DFT results

| Formula | Symmetry | System | Method | Remark | Result |
|---|---|---|---|---|---|
| RuCp adsorbed on Ru(10-11) | - | - | r²SCAN+rVV10//rev-vdW-DF2 | the same calculation in rev-vdW-DF2 missed its lab check | formation energy (reference species: Ru(s), CH4(g), H2(g)) 4.79 eV |
| bare TiSi2(001) in the C54 phase | - | reaction C3H9Si* + H2O → C3H10Si + OH* at a full inhibitor layer of (dimethylamino)trimethylsilane (bound by SiMe3(NMe2) → SiC3H9* + C2H6N*; 1.3 per nm²), lateral cell area: 1.57 nm² | rev-vdW-DF2//r²SCAN+rVV10 | r2SCAN+rVV10 missed its lab check on layers' densities and losses; the slab has a lower form | activation barrier relative to the adsorbed state 0.57 eV; E_TS relative to the separated reactants -0.08 eV; reaction energy before product desorption, relative to the separated reactants -1.28 eV; ΔE, separated reactants → separated products -0.64 eV; by-product desorption energy 0.64 eV |
| electron-induced dipolar dissociation of gaseous Nb(SH)2 into Nb(SH)⁺ and SH⁻ | - | - | CCSD(T)//ωB97X-D3(BJ) | not checked against measurements | reaction threshold energy from thermochemistry at 0 K 8.56 eV |
| gas-phase reaction ZrCl4(NH2Me) → ZrCl4 + MeNH2 | - | - | ωB97M(2)//PBE0-D3(BJ) | not checked against measurements | DH_298 (bond dissociation enthalpy) 107.3 kJ/mol |
| amorphous SiO2 with 4.1 OH per nm² | - | reaction O-H* + MoO2Cl2 → O-MoO2Cl* + HCl at a full inhibitor layer of butylphosphonic acid (bound by BuPO3H2 + OH* → PC4H10O3* + H2O; 3.4 per nm²), 1.45 nm² cell | ωB97M-V//r²SCAN+rVV10 | not checked against measurements; an unconfirmed saddle; one patch of a glass that a learned potential made; the slab has a lower form | E_TS relative to the separated reactants 1.10 eV; activation barrier relative to the adsorbed state 2.04 eV |
| Ru20Si80 with an amorphous structure | - | melt-and-quench method | DFT-PBEsol | not fully relaxed; a learned potential made the glass | g(E_F) 0.27 states/(eV atom) |
| gas-phase dissociation Cu(nacnac)(NH3)⁻ (in loosely held pieces) → Cu(NH3) + nacnac⁻ | - | nacnac: N,N'-dimethyl-2,4-pentanediiminato | ωB97M-V//ωB97X-D3(BJ) | not checked against measurements; the ion is at best metastable; a dipole-bound anion wouldn't show in this basis | E_diss at 0 K 1.37 eV |
| gas-phase ion-pair dissociation e⁻ + CH3CCl3 → CCl3CH2⁺ (rearranged) + H⁻ + e⁻ | - | parent molecule: 1,1,1-trichloroethane | r²SCAN-D4//ωB97X-D3(BJ) | not checked against measurements | reaction threshold energy from thermochemistry at 0 K 11.09 eV |
| an isolated pair of neutral Ar and Ti atoms | - | lowest electronic state found | scalar-relativistic r²SCAN | - | ΔE from the lowest to the next-lowest electronic configuration found at R = 1.3 Å 0.02 eV; ΔE from the lowest to the next-lowest electronic configuration found at R = 1.4 Å 0.01 eV; ΔE from the lowest to the next-lowest electronic configuration found at R = 1.5 Å 0.01 eV; ΔE from the lowest to the next-lowest electronic configuration found at R = 1.6 Å 0.02 eV; ΔE from the lowest to the next-lowest electronic configuration found at R = 1.8 Å 0.03 eV; ΔE from the lowest to the next-lowest electronic configuration found at R = 2 Å 0.23 eV |
| ferroelectric orthorhombic ZrO2 | - | interstitial N, μ_i = μ_i(pure element) for every species | hybrid DFT (HSE06) | a lower state may be missing; not checked against measurements | formation energy with the Fermi level at midgap 4.57 eV; preferred defect charge q with the electron chemical potential at mid-gap 0.00 e; defect formation energy at the valence band maximum (q = +3) -0.94 eV; defect formation energy at the valence band maximum (q = +1) 2.30 eV; defect formation energy at the valence band maximum (q = 0) 4.57 eV; defect formation energy at the valence band maximum (q = -1) 7.41 eV |
| CaSi2 | R-3m | Si_Ca–V_Ca defect complex | DFT-PBEsol | the same calculation in r2SCAN missed its lab check on diffusion in compounds; a lower path may exist | basal-plane migration energy 0.84 eV; sum of defect formation energy and basal-plane migration barrier, stoichiometric crystal at 300 °C 2.99 eV; diffusion barrier within the basal plane with the lowest metastable state along the pathway as the energy zero 0.82 eV |
| clean W(110) surface | - | bis(cyclopentadienyl)dimethylhafnium adsorbed on a full inhibitor layer of ethanol (bound by EtOH → C2H5O* + ½ H2; 6.7 per nm²), less one molecule per cell,, cell footprint 1.48 nm², gas pressure set to 10 Pa | transition-state theory on r²SCAN+rVV10 | not checked against measurements; the reference layer relaxed to a lower form; with estimated vibrations | log10 of the equilibrium fractional coverage of the molecular (non-dissociated) precursor state at 250 °C, ignoring its reactions -8.1 |